When Bi4 Cd1 Ga4 Te1 [R3m] (under biaxial strain of +1.5% in the (11-20) plane) is calculated with r2SCAN (remark: without LO-TO splitting), the top optical phonon is 185 cm-1.